Calculated properties

r2SCAN gives Sr2ZrTeO6 (space group C2/m) a ΔE_f of -2.7 eV/atom.